[the study of a defect (r2SCAN+rVV10, against HSE06's band edges)] beta-V2O5 (space group P21/m), interstitial H: formation energy of interstitial H⁺ at the valence-band top, from H2 gas = -2.43 eV